According to r2SCAN+rVV10, the reaction P=O + HF → P(F)-OH of one molecule with one P=O bond in Si32P4O74 supercell representing PSG with Si/P = 8 (for one 1.45 Å P=O bond chosen for a low-energy transition state, attacked P bonded to 4 O, double-bonded O to 1 P) (remark: barely checked against measurements; the glass is a bond-switching model; other bonds change too; probably about 0.2 eV too low, to judge by coupled cluster on molecules; the highest of 2 saddles) has a transition-state energy (relative to the free gas and the empty glass) of -0.05 eV and an activation barrier (from the molecule's lowest state beside the bond) of 0.63 eV. At the harmonic transition-state theory on RPBE//rev-vdW-DF2 level, the reaction Sc(CH3NC(CH3)NCH2)(Me-amd)* → Sc(Me-amd)* + CH3NC(CH3)NCH2* on Al/Sc-terminated Al3Sc(111) (Me-amd: N,N'-dimethylacetamidinate) shows a log10 of the forward rate constant in s⁻¹ (200 °C) of -3.9, a log10 of the forward rate constant in s⁻¹ (300 °C) of -1.4, a log10 of the forward rate constant in s⁻¹ (400 °C) of 0.4 and a log10 of the backward rate constant in s⁻¹ (300 °C, per site at unit coverages) of 3.7.